{"compound": "monoclinic palladium(II) bromide", "space_group": "C2/c", "system": "temperature: 600, doping: 21", "method": "r²SCAN", "two-signed thermopower at 600 K [μV K⁻¹]": 143}
{"compound": "NaCdSb", "space_group": "Pnma", "system": "temperature: 600, doping: 20", "method": "r²SCAN", "two-signed thermopower at 600 K [μV K⁻¹]": 209}
{"compound": "tetragonal BaBe₂P₂", "space_group": "I4/mmm", "system": "temperature: 600, doping: 20", "method": "r²SCAN", "two-signed thermopower at 600 K [μV K⁻¹]": 87, "thermoelectric power factor (PF) along the most favorable axis divided by that of an untextured polycrystal, for holes": 1.26}
{"compound": "hexagonal Li₄SrBi₂", "space_group": "P6₃/mmc", "system": "temperature: 600, bands: hse06, doping: 20", "method": "Boltzmann transport in two models of scattering (r2SCAN's bands fitted to HSE06's, with spin-orbit coupling)", "two-signed thermopower at 600 K [μV K⁻¹]": 0}